We ran PET-OMat-S (machine-learned potential) on L12 AlCu3 in Pm-3m and found that its mixing energy relative to Cu and Al in the Fm-3m structure is -183.6 meV/atom.